{"formula": "trigonal TaHf2Se4Te2", "sg": "P3m1", "case": "neutral vacant Se site (site 2 of 4), supercell size: 36 atoms", "xc": "HSE12s", "density of states within about 0.4 eV of the Fermi level [states/eV per atom]": 0.341}
{"formula": "triclinic PtNbS2TeSe", "sg": "P1", "xc": "r²SCAN+D3(BJ)", "mean distance from Te to its 3 nearest neighbours [Å]": 2.776}
{"formula": "trigonal TiTaW intermetallic", "sg": "P3m1", "xc": "SevenNet-0 (machine-learned potential)", "volume [Å³ per atom]": 17.0}
{"formula": "monoclinic Sr4SbBr5", "sg": "C2/m", "case": "neutral vacant Sr site (next to 4 Br and 2 Sb), supercell size: 30 atoms", "xc": "r²SCAN+rVV10", "calculated widest gap near the Fermi level [eV]": 1.014, "calculated gap between filled and empty levels [eV]": 1.014}
{"formula": "TiNiAl6", "sg": "C2/m", "xc": "GGA-PBEsol", "lowest optical phonon at the zone centre (negative if imaginary) [cm⁻¹]": 55.19}
{"formula": "ZrPd14Bi", "sg": "P4/mmm", "xc": "r²SCAN", "density of states within about 0.4 eV of the Fermi level [states/eV per atom]": 0.937}
{"formula": "Pd4NiCuSn2", "sg": "Pmmm", "case": "Pt substituting for Pd (site 1 of 3), 6.25% Pt", "xc": "r²SCAN", "density of states within about 0.4 eV of the Fermi level [states/eV per atom]": 0.379}
{"formula": "orthorhombic Ni3Fe4Cu intermetallic", "sg": "Cmmm", "xc": "EAM (force field)", "elastic Debye temperature [K]": 359.4}